First-principles data

trigonal VMo2CrN4 in No. 156, titanium substitutional on vanadium, 1 of 4 replaced; PBEsol+DMFT; largest long-lived d-shell local moment in the paramagnetic state 0.743 μ_B; largest equal-time local magnetic moment of any d shell 2.026 μ_B
FePd3Cu in Cmcm, (001) surface, 5.8 Å film; PBEsol+DMFT; largest long-lived d-shell local moment in the paramagnetic state 3.009 μ_B; largest equal-time local magnetic moment of any d shell 3.092 μ_B
(100) orthorhombic Ni2AuZn surface in No. 59, 8.5 Å thick; PBEsol+DMFT; largest long-lived d-shell local moment in the paramagnetic state 0.341 μ_B; largest equal-time local magnetic moment of any d shell 0.989 μ_B
α-Sr2VO4 in No. 139, gadolinium substitutional on vanadium, 1 of 5 replaced; PBEsol+DMFT; largest long-lived d-shell local moment in the paramagnetic state 0.589 μ_B; largest equal-time local magnetic moment of any d shell 1.516 μ_B
LaCuO3 in R-3c, Ca substituting for La, 1 in 8; PBEsol+DMFT; largest long-lived d-shell local moment in the paramagnetic state 0.066 μ_B; largest equal-time local magnetic moment of any d shell 0.937 μ_B
orthorhombic Ta3MoAsP3 in No. 38; PBEsol+DMFT; largest long-lived d-shell local moment in the paramagnetic state 0.130 μ_B; largest equal-time local magnetic moment of any d shell 1.743 μ_B
CuTiO3 in P-1, neutral Ti vacancy, 30-atom cell; PBEsol+DMFT; largest long-lived d-shell local moment in the paramagnetic state 0.933 μ_B; largest equal-time local magnetic moment of any d shell 1.004 μ_B
tetragonal ordered FeS0.5Se0.5 in No. 99, neutral iron vacancy, 32 atoms per supercell; PBEsol+DMFT; largest long-lived d-shell local moment in the paramagnetic state 0.615 μ_B; largest equal-time local magnetic moment of any d shell 2.000 μ_B
Ni5Sn in Cmmm, (100) surface, 3.7 Å film; PBEsol+DMFT; largest long-lived d-shell local moment in the paramagnetic state 0.399 μ_B; largest equal-time local magnetic moment of any d shell 1.022 μ_B; effective mass enhancement 2.694
tetragonal V5Se4 in No. 87, lithium substitutional on vanadium (12-fold site), 1 of 15 replaced; PBEsol+DMFT; largest long-lived d-shell local moment in the paramagnetic state 0.536 μ_B; largest equal-time local magnetic moment of any d shell 1.980 μ_B
CuAl2Se4 in I-42m, (101) surface, 14.3 Å film; PBEsol+DMFT; largest long-lived d-shell local moment in the paramagnetic state 0.032 μ_B; largest equal-time local magnetic moment of any d shell 0.334 μ_B; effective mass enhancement 1.002
ZrTi3CrC5 in R3m; PBEsol+DMFT; largest long-lived d-shell local moment in the paramagnetic state 0.692 μ_B; largest equal-time local magnetic moment of any d shell 2.028 μ_B
(100) orthorhombic NbNiAs surface in No. 62, 9.4 Å thick; PBEsol+DMFT; largest long-lived d-shell local moment in the paramagnetic state 0.176 μ_B; largest equal-time local magnetic moment of any d shell 1.793 μ_B; effective mass enhancement 1.226
(100) tetragonal LaPd2GaGe surface in No. 129, 6.5 Å thick; PBEsol+DMFT; largest long-lived d-shell local moment in the paramagnetic state 0.017 μ_B; largest equal-time local magnetic moment of any d shell 0.775 μ_B; effective mass enhancement 1.008
triclinic AlNiTe2Br2 in No. 2; PBEsol+DMFT; largest long-lived d-shell local moment in the paramagnetic state 0.222 μ_B; largest equal-time local magnetic moment of any d shell 0.979 μ_B; effective mass enhancement 1.521
monoclinic Y2ZnMnO6 in No. 12, neutral zinc vacancy, 40 atoms per supercell; PBEsol+DMFT; largest long-lived d-shell local moment in the paramagnetic state 2.853 μ_B; largest equal-time local magnetic moment of any d shell 3.099 μ_B
tetragonal GeSe2 in No. 122, chromium substitutional on germanium, 1 of 10 replaced; PBEsol+DMFT; largest long-lived d-shell local moment in the paramagnetic state 2.282 μ_B; largest equal-time local magnetic moment of any d shell 2.725 μ_B
tetragonal LaRhGeO in No. 129; PBEsol+DMFT; largest long-lived d-shell local moment in the paramagnetic state 0.000 μ_B; largest equal-time local magnetic moment of any d shell 1.188 μ_B; effective mass enhancement 1.046
(001) tetragonal MnFe4 surface in No. 139, 14.0 Å thick; PBEsol+DMFT; largest long-lived d-shell local moment in the paramagnetic state 2.628 μ_B; largest equal-time local magnetic moment of any d shell 2.829 μ_B
CoNi2CuAl4 in P4mm, neutral Cu vacancy, 32-atom cell; PBEsol+DMFT; largest long-lived d-shell local moment in the paramagnetic state 0.299 μ_B; largest equal-time local magnetic moment of any d shell 1.337 μ_B
rhombohedral Ti4CrCN4 in No. 160, neutral carbon self-interstitial, 40 atoms per supercell; PBEsol+DMFT; largest long-lived d-shell local moment in the paramagnetic state 2.387 μ_B; largest equal-time local magnetic moment of any d shell 2.745 μ_B
(11-20) trigonal Ru2CoAg surface in No. 156, 4.0 Å thick; PBEsol+DMFT; largest long-lived d-shell local moment in the paramagnetic state 1.361 μ_B; largest equal-time local magnetic moment of any d shell 1.805 μ_B; effective mass enhancement 3.009
cubic InFeF3 in No. 221; PBEsol+DMFT; largest long-lived d-shell local moment in the paramagnetic state 3.911 μ_B; largest equal-time local magnetic moment of any d shell 3.922 μ_B
WNiAl2 in Fm-3m, Mn substituting for Ni, 25% Mn; PBEsol+DMFT; largest long-lived d-shell local moment in the paramagnetic state 2.908 μ_B; largest equal-time local magnetic moment of any d shell 3.166 μ_B